Calculated properties

gaseous ScH(tBu)2⁺, doublet, cation of: bis(tert-butyl)hydridoscandium by ωB97X-D3(BJ) → Sc-H distance (center to ligand) 1.803 Å, shortest Sc-C distance (center to ligand) 2.062 Å, longest Sc-C distance (center to ligand) 2.378 Å, C-Sc-C angle 114 degrees, smallest C-Sc-H angle 122 degrees, largest C-Sc-H angle 124 degrees